HSE06+D3(BJ) predicts that interstitial H near the interface of amorphous HfO2 on monolayer MoS2 (4.3 Å into the amorphous HfO2 from interface 1, bonded to 1 Hf + 1 O at charge +1, bonded to 2 Hf at charge -1) (remark: one site in one model; one charge is only metastable; this method missed its lab check; includes rebonding) has a vertical level above valence band of monolayer MoS2 (charge 0 to +1) of 0.04 eV, a relaxation energy after the vertical transition (charge 0 to +1) of 4.77 eV and a mass-weighted displacement ΔQ between the charge states (+1/0) of 6.4 amu^½ Å.